Calculated properties

HSE gives a near-interface C_Si defect in SiO2/4H-SiC(1-100) (2.0 Å into the 4H-SiC from interface 1, at a site bonded to 4 C) (remark: one site in one model; this method missed its lab check) a (0/-1) charge transition level above the VBM of amorphous SiO2 of 5.23 eV and a trap depth below the conduction band of amorphous SiO2, 0/-1 transition of 2.24 eV.